Calculated properties

Formula; Symmetry; Case; Method; Result
Al-In compound Al3In; I4/mmm; biaxial ε_∥ = -2%, (001) plane; PET-OMat-S (machine-learned potential); "ΔE vs. the undeformed cell 3.479 meV atom⁻¹; direction-averaged in-plane stress σ_ip (positive for tension) -1.569 GPa"
magnesium zinc oxide (MgZn3O4); Cc; -; r2SCAN; hole eff. mass (directional harmonic avg.) 0.796 m_0